Calculations on Mg on Al's site next to a vacancy of N in wurtzite AlN (P63mc) (charge +1, spin 1/2, about Cs symmetry, nucleus: Al with 3 N at 1.82 to 1.83 Å, 3.6 Å from the atom with the most spin) with DFT-HSE06 (remark: the isotropic part lacks core polarization) yield a principal ²⁷Al hyperfine coupling of smallest magnitude of 0.95 MHz, a principal ²⁷Al hyperfine coupling of second-largest magnitude of -11.5 MHz and a largest-magnitude principal component of A(²⁷Al) of -11.5 MHz.